Computed values

DFT-PBE run on K2Au2GeSe4 (space group Fddd), (010) surface, 7.0 Å slab finished: E_vac − E_CBM = 3.30 eV